Simulation summary

r²SCAN run on Sc₃Y₂S₇ (C2/m) finished: nearest neighbours (Sc–S) = 2.54 Å, nearest neighbours (Y–S) = 2.73 Å
r²SCAN+rVV10 run on RbAlN₄H₈ (P4/n) finished: nearest neighbours (N–H) = 1.01 Å, nearest neighbours (Al–N) = 1.85 Å, nearest neighbours (Rb–N) = 3.14 Å